Calculated properties

crystal & system & theory & remark & result \\
\hline
gaseous CrF5⁺ & singlet, in loosely held pieces, cation of: chromium pentafluoride & ωB97X-D3(BJ) & a ground state's spin is unsure & minimum internuclear distance r_min(Cr–F) 1.634 angstrom \\
gaseous CrF5 & name: chromium pentafluoride & ωB97X-D3(BJ) & - & shortest Cr–F bond length (central atom to ligand) 1.663 angstrom; max. central atom-ligand distance d(Cr-F) 1.734 angstrom; smallest F–Cr–F bond angle 89 °; largest F–Cr–F bond angle 177 ° \\